Simulation summary

## rhombohedral KBr₃ (R-3m, no. 166)
r2SCAN+rVV10 results
calculated maximum gap around the Fermi energy: 2.218 eV
calculated electronic gap between occupied and empty levels: 2.218 eV

## hexagonal GaZnMg (P-6m2, no. 187), In substituting for Zn, 1 in every 12 substituted
DFT-r2SCAN results
remark: doubtful: the cell's symmetry or starting geometry may have kept it from a lower structure
⟨d⟩ from the doped site to its 3 NNs: 2.636 angstrom